Calculations on gaseous WO2(NEt2) (name: (diethylamido)dioxotungsten) with ωB97M-V//ωB97X-D3(BJ) (remark: not checked against measurements) yield an adiabatic IP (cation undergoes rearrangement) of 8.03 eV.
Calculations on an isolated W adatom on Cu(111) with 25% Al in the top layer with RPBE (remark: not checked against measurements; functionals disagree on its spin; the added element's arrangement is assumed) yield an adatom migration barrier for hopping in the most favorable direction of 0.115 eV and an activation barrier for atomic exchange between the adatom and the surface layer of 0.585 eV.
Calculations on an O atom (bonded to 2 In and 1 Ga; 2.83 Å from the defect) at an O vacancy holding one H (charge -1; as H on metal; the missing O was bonded to 1 In and 2 Ga; nearest metals Ga at 1.7 Å, Ga at 2.1 Å, Ga at 2.5 Å, In at 3.2 Å and In at 3.4 Å) in amorphous In-Ga-Zn oxide (In:Ga:Zn = 1:2:1) with LAK on r2SCAN geometries (remark: such values missed their lab check; a learned potential made the glass; metals trap two of the electrons, and in HSE06 such forms are almost never as stable as charge +1; includes a lasting rearrangement of the glass) yield a ¹⁷O NMR quadrupolar coupling parameter C_Q of 5.24 MHz.
With r2SCAN ΔSCF on r2SCAN+rVV10 geometries, we obtain for a C atom (in C5H7O2; bonded to O and 2 C; one of 2 alike) of reacted acetylacetone (enol) (split into C5H7O2 (on Y) and H (on O)) on fluorinated bixbyite-type Y2O3(111) with 3.1 F atoms/nm² in bridge sites (coverage = 0.52/nm2) (remark: not checked against measurements; other products may be lower; less sure, as electrons probably drifted into a level that the hole pulls down) a C 1s BE shift vs. C bound to O and 2 C in Hacac vapor, r(C–O) 1.25 Å, r(C–C) 1.43–1.50 Å of -1.03 eV and a final-state (screening) part of the C 1s shift (relative to C bonded to O and 2 C in gaseous Hacac, C-O 1.25 Å, C-C 1.43 to 1.50 Å) of -1.23 eV.
Calculations on the reaction CH3C(CH2)N* → CH3CN* + CH2* on Si-terminated CoSi2(111) precovered with 5.4 N per nm² (1.12 nm² cell) with RPBE//rev-vdW-DF2 (remark: not checked against measurements; the surface itself rearranges; the layer rearranges into a lower form than its reference; the layer has a lower arrangement that the search missed; may include a further rebuilding of the surface; the layer is metastable) yield a reaction energy with each species adsorbed separately of 1.25 eV.
With transition-state theory with Eckart tunneling on PW6B95-D3(BJ)//ωB97X-D3(BJ), we obtain for Rh(Me-amd)(CO)2 + HBr → RhH(Me-amd)Br(CO)2 (oxidative addition, gas phase) (Me-amd: N,N'-dimethylacetamidinate) (remark: the same calculation in ωB97M-V missed its lab check on rates; may be far slower at low pressure) a log10 k_HPL at 100 °C (k in cm³/molecule/s) of -19.6, a log10 k_HPL at 200 °C (k in cm³/molecule/s) of -18.3, a log10 k_HPL at 300 °C (k in cm³/molecule/s) of -17.5 and a log10 k_HPL at 400 °C (k in cm³/molecule/s) of -16.9.
Calculations on the strontium-lithium pair (Sr(Hf)–Li(i)) in baddeleyite-type HfO2 (charge 0, spin 1/2, about C1 symmetry, nucleus: Sr with 7 O at 2.27 to 2.52 Å, part of the defect, 4.43 Å from the atom with the most spin) with DD-PBE0 on HSE06 geometries (remark: this charge is never the stable one) yield an electric quadrupole coupling constant of strontium-87 of 81.1 MHz and a N↑ − N↓ in the atom's Voronoi cell of 0.010 electrons.
Calculations on the etch step (*N)2Si(OH)2 + H2O(g) + NH3(g) → (*N)Si(OH)3 + *NH + NH3(g) (H2O breaking the Si-N back bond, with NH3 as the proton's relay; once the site has reacted with 1 H2O; the site also has a dative bond to *NH2) on β-Si3N4(0001) passivated by 6.0 NH2 and 6.0 NH per nm² (surface unit cell of 1.50 nm²) with rev-vdW-DF2//r2SCAN+rVV10 (remark: not checked against measurements; other bonds change too) yield a reaction energy at infinite separation of both reactants and products of -1.49 eV, a lowest reaction energy found among the sites, separated reactants to separated products of -1.52 eV, an energy of the adsorbed products relative to the separated reactants, before desorption of -1.82 eV and an energy of the desorbed gaseous product relative to its adsorbed state of 0.33 eV.
Calculations on HCOOH* on PhEt-covered Ru(10-15) (1.8 PhEt nm⁻²) (1.69 nm² cell, PhEt: ethylbenzene) with RPBE//rev-vdW-DF2 (remark: the same calculation in rev-vdW-DF2 missed its lab check on clean surfaces; an adsorbed state may be short-lived) yield an adsorption energy E_ads (negative = bound) of -0.32 eV.
Calculations on an In atom (bonded to 6 O; 2.81 Å from the defect) at interstitial H (charge -1; as a hydroxyl; nearest metals In at 2.3 Å, Zn at 2.3 Å, Zn at 2.6 Å, In at 2.7 Å and In at 2.8 Å) in amorphous 3:1:1 indium-gallium-zinc oxide with DFT (r2SCAN) (remark: such values missed their lab check, which had only other elements; a learned potential made the glass; it may ionize in a larger cell; metals trap two of the electrons, and in HSE06 such forms are almost never as stable as charge +1) yield a ¹¹⁵In nuclear quadrupole coupling constant (C_Q) of 166 MHz and an asymmetry parameter η of the electric field gradient tensor of 0.82.
Calculations on H_i near the SiO2/Si0.5Ge0.5(001) interface, Si0.5Ge0.5 strained to Si (0.9 Å into the amorphous SiO2 from interface 2, bonded to 1 O at charge +1, bonded to 1 Si at charge -1, Fermi level at the VBM of Si0.5Ge0.5, against H2 molecules) with hybrid DFT (HSE06) (remark: one site in one model; its rebonding leaves an atom further out short of a bond; not checked against measurements) yield a defect formation energy in charge state 0 of 1.32 eV.
Calculations on undissociated screw dislocation with interstitial As at its core, in Si (#227) (Burgers vector 1/2⟨110⟩, line along ⟨110⟩, core structure: glide set, reconstructed with a double period, one defect per 15.4 Å of line) with DFT (r2SCAN) yield a nearest-neighbor distance of As at the dislocation core, charge state -1 of 2.33 Å, a Löwdin charge on As at the dislocation core in charge state -1 of -0.25 e, a core-centre distance of the minimum-energy site, charge -1 of 0.4 Å and an excess Voronoi volume, in the undecorated dislocation core, of the lowest-energy site for defect charge -1 of 4.7 %.
With harmonic transition-state theory on RPBE//rev-vdW-DF2, we obtain for the reaction N2O* → N2* + O* on Mo(110) precovered with 4.5 N(CH3)2 per nm² (1.12 nm² cell) (remark: the barrier may be far too high, as the path may not begin at the reactant's lowest pose; the barrier may be far too high, as the top wasn't joined to the reactant; no saddle, as the path falls straight to the products) a log10 of the reverse rate constant in s⁻¹ at 300 °C, per site at unit coverages of -19.1.
Calculations on an O atom (bonded to 2 Ga and 1 Zn; 2.31 Å from the defect) at interstitial H (charge -1; as a hydroxyl; nearest metals Ga at 2.3 Å, Ga at 2.3 Å, Zn at 3.0 Å, Ga at 3.0 Å and Ga at 3.1 Å) in amorphous gallium zinc oxide with an atomic Ga:Zn ratio of 5:1 with LAK on r2SCAN geometries (remark: such values missed their lab check; a learned potential made the glass; the structure isn't a minimum in HSE06; metals trap two of the electrons) yield a ¹⁷O NMR quadrupolar coupling parameter C_Q of 5.15 MHz.
With r2SCAN+rVV10, we obtain for the etch step (*Ge)GeH3 → *GeH + GeH2(g) (GeH2 leaving; once the site has reacted with 2 H2) on (111)-oriented germanium in which every top surface atom carries one H atom (1.25 nm² supercell) (remark: the saddle covers only part of the step) a Δμ_⊥ per cell (initial surface → TS, outward positive) of 0.01 e Å and a transition-state Hirshfeld charge of the reacting hydrogen atom of -0.04 e.
Calculations on the band of the torsion of OH bonded to Si (mixed with the motion of the slab's own bonds; skeletal bend at Si bonded to four O; one mode per cell) at the reacting site after the step O-H* + SiMe3(NEt2) → O-SiMe2(NEt2)* + CH4 on SiO2 (amorphous, surface OH: 4.1 nm⁻²) (1.5 nm² supercell) with DFT (PBEsol) (remark: such values missed their lab check in r2SCAN+rVV10; one small patch, and a learned potential made the glass; the product may have lower forms; less sure, as it couples to atoms that were held) yield an ω_harm of 851 cm-1.
Calculations on a C atom (in C4H10AlO; bonded to 3 H and Al) of reacted AlMe2(OiPr) (split into C4H10AlO (on Al and N) and CH3 (on Al)) on bare AlN(10-10) (coverage 0.59 per nm²) with HSE06 ΔSCF on r2SCAN+rVV10 geometries (remark: not checked against measurements; other products may be lower) yield a C 1s core-level shift (CLS) referenced to C coordinated by 3 H and Al in the free Al(CH3)2(OiPr) molecule of -0.90 eV.
With HSE06 on r2SCAN geometries, we obtain for an O vacancy (charge +1; the missing O was bonded to 2 Ga and 1 Zn; nearest metals Ga at 1.7 Å, Zn at 1.7 Å, Ga at 2.9 Å, Ga at 3.1 Å and Ga at 3.3 Å) in amorphous 1:4:1 indium-gallium-zinc oxide (remark: not checked against measurements; a learned potential made the glass; this form is never the stable one in HSE06) a square root of the second central moment of the full EPR spectrum due to In, Ga and H hyperfine interactions of 100.2 mT, a standard deviation of the complete electron paramagnetic resonance line shape from hyperfine coupling to all indium, gallium and hydrogen nuclei but the single largest contributor of 6.6 mT and a normalized participation ratio of the spin density (~170-atom cell) of 0.029.
Calculations on the calcium-germanium pair (Ca(Al)–Ge(Al)) in corundum (Al2O3) (charge -1, spin 1/2, about C3 symmetry, nucleus: Al with 6 O at 1.85 to 2.00 Å, 3.54 Å from the atom with the most spin, mean of 3 alike) with DD-PBE0 on HSE06 geometries (remark: this charge is never the stable one) yield a quadrupole coupling constant C_Q(²⁷Al) of -3.92 MHz and a N↑ − N↓ in the atom's Voronoi cell of 0.002 electrons.
With rev-vdW-DF2, we obtain for SiHI adsorbed on Si-terminated HfSi(210) (axes b < c < a) a shortest silicon-silicon bond from adsorbate to surface of 2.67 Å, a shortest Si–Hf bond length between adsorbate and surface of 2.68 Å, a shortest H–Hf bond length between adsorbate and surface of 2.09 Å, a shortest I–Hf bond length between adsorbate and surface of 2.95 Å, a Si–H bond length in the adsorbate of 1.58 Å and a Si–I bond length in the adsorbate of 2.75 Å.
With ωB97M-V//ωB97X-D3(BJ), we obtain for the gas-phase formation of MoH2Cl2 and HCl from MoHCl3 and H2 by protonolysis a quantum tunnelling correction factor at 100 °C from the Eckart model for the highest transition state of 1.2, a quantum tunnelling correction factor at 200 °C from the Eckart model for the highest transition state of 1.1, a quantum tunnelling correction factor at 300 °C from the Eckart model for the highest transition state of 1.1 and a quantum tunnelling correction factor at 400 °C from the Eckart model for the highest transition state of 1.1.
Calculations on W/Ta(110), single adatom at a close-packed step with r2SCAN+rVV10 (remark: this method missed its lab check on barriers; the slab's magnetism may be an artefact) yield an activation energy for adatom hopping along the foot of the step of 0.694 eV, an additional step-edge barrier for hopping down, taken as descent saddle energy minus terrace saddle energy of 1.566 eV and a Schwoebel barrier for exchange at the step edge (descent saddle less terrace saddle) of -0.662 eV.
With ωB97M-V/SMD//B3LYP-D4 with no outer waters, we obtain for aqueous [MoO2(C2HO4)2(H2O)] (distorted octahedral, singlet, ligand bound by 3 carboxyl O, protonated at carboxyl O ×2; ligand, in any protonation state: oxalate) a HOMO eigenvalue of -10.839 eV, a lowest unoccupied MO energy (orbital may be spatially diffuse) of -0.860 eV, an implicit-solvent free energy of solvation of -104.8 kJ/mol and a magnitude of the dipole moment of 9.52 D.
With r2SCAN+rVV10//rev-vdW-DF2, we obtain for the reaction Cu(C2H4)* → Cu* + C2H4* on Al/Cu-terminated η2-CuAl(001) (axes b < c < a) (remark: the same calculation in rev-vdW-DF2 missed its lab check) a forward barrier E_a,fwd, referenced to the adsorbed reactant of 0.90 eV.
Calculations on gaseous Zr(tBu)(OMe)3⁺ (doublet, cation of: (tert-butyl)trimethoxozirconium) with ωB97X-D3(BJ) yield a Hirshfeld charge on Zr of 0.86 e, a Hirshfeld charge of the tBu ligand of 0.49 e, a q_Hirshfeld per OCH₃ ligand of -0.12 e, a Hirshfeld spin on Zr of 0.16, a Hirshfeld spin population on the t-Bu group of 0.83 and a spin population on each methoxido ligand from Hirshfeld analysis of 0.01.
Calculations on the reaction SiH4* + Cl* → SiH3* + HCl* on Si-terminated NbSi2(10-12) precovered with 9.1 Cl per nm² (1.53 nm² cell) with RPBE//rev-vdW-DF2 (remark: the layer has a lower arrangement that the search missed; the barrier may be too high, as the path starts above the reactants' lowest state; the surface itself rearranges; the layer rearranges into a higher form than its reference, and a lower one may exist; the search may have missed a lower arrangement of the layer; may include a further rebuilding of the surface; it binds differently on the clean surface; the clean surface's value is doubtful) yield a transition-state energy relative to that on the clean surface, both referenced to the gas phase of 3.00 eV.
Calculations on an ordered monolayer of the thiol C11H22S (R-SH → RS* + H*, R = undec-10-enyl, H* on a surface anion) on bare monoclinic ZrO2(-111) (4.51 molecules per nm², 2 per cell) with optB88-vdW on rev-vdW-DF2 geometries (remark: this kind of calculation missed its lab check; such changes were mostly too negative; protons moved, so the layer isn't quite the equation's product) yield a Φ_coated − Φ_uncoated (step in E_vac at zero band bending) of -0.35 eV.
Calculations on cleavage along the (100) plane of BaF2 (#225) (fluorite-type structure, stepped cut in a 4.38 × 8.76 Å cell) with r2SCAN+rVV10 on r2SCAN geometries (remark: not checked against measurements) yield a relaxed work of separation W_sep for the lowest-energy structure found with r2SCAN (both surfaces combined) of 1.613 J m⁻².
With harmonic transition-state theory on r2SCAN+rVV10//rev-vdW-DF2, we obtain for the elementary step Ir(CH2CHCH2)(CO)3* → Ir(CH2CHCH2)(CO)2* + CO* over Ir(211) in the presence of 2.2 preadsorbed CH2CHCH2 species per nm² (1.82 nm² surface supercell) (remark: the same calculation in rev-vdW-DF2 missed its lab check on clean surfaces' barriers; it may split as it lands; may be too fast, as any rise to the separated fragments isn't counted) a 200 °C forward rate constant, log10(k/s⁻¹) of 10.2, a 300 °C forward rate constant, log10(k/s⁻¹) of 10.4 and a 400 °C forward rate constant, log10(k/s⁻¹) of 10.6.
Calculations on gaseous CrS3 (name: chromium trisulfide) with G0W0@ωB97X-D3(BJ)//ωB97X-D3(BJ) (remark: not checked against measurements; spin-contaminated) yield a negative of the energy of occupied level 7 relative to vacuum, counted from the highest, degenerate levels grouped of 11.2 eV, a negative of the energy of occupied level 8 relative to vacuum, counted from the highest, degenerate levels grouped of 11.4 eV, a negative of the energy of occupied level 9 relative to vacuum, counted from the highest, degenerate levels grouped of 12.0 eV, a negative of the energy of occupied level 10 relative to vacuum, counted from the highest, degenerate levels grouped of 12.1 eV, a negative of the energy of occupied level 11 relative to vacuum, counted from the highest, degenerate levels grouped of 12.2 eV and a negative of the energy of occupied level 12 relative to vacuum, counted from the highest, degenerate levels grouped of 12.2 eV.
Calculations on the reaction P-O + H2S → P-SH + H-O of one molecule with one P-O bond in P-doped amorphous SiO2 (PSG) with eight Si atoms for every P atom (simulation cell Si32P4O74) (3-bond average, typical sites) with r2SCAN+rVV10 (remark: this method missed its lab check on reaction energies; the glass is a bond-switching model) yield a ΔE_r with respect to the isolated gas molecule and the empty glass host (exothermic if < 0) of 0.91 eV.
Calculations on Al on C's site next to Sn on C's site in C (Fd-3m) (charge +1, atom: Sn with 6 C at 1.95 to 2.37 Å and 1 Al at 2.30 Å, part of the defect) with PBEsol ΔSCF on r2SCAN geometries (remark: such values missed their lab check, which had only other elements; one k-point can split like atoms by about 0.3 eV) yield a Sn 3d core-level binding energy shift relative to substitutional Sn on the C site in charge state 0 of 1.08 eV.